First-principles data

Formula & Case & Method & Shortest bond length from In to the ligand's phosphoryl O [Å] & Longest bond length from In to the ligand's phosphoryl O [Å] & Shortest bond distance between indium and an aqua ligand [angstrom] & Longest In–water bond distance [angstrom] \\
\hline
aqueous [In(C2H6O7P2)(H2O)4]⁺ & octahedral, singlet, ligand bound by 2 phosphoryl O, protonated at alcohol O and phosphoryl O ×2; ligand, in any protonation state: 1-hydroxyethane-1,1-diphosphonate & B3LYP-D4/C-PCM with no outer waters & 2.158 & 2.163 & 2.206 & 2.211 \\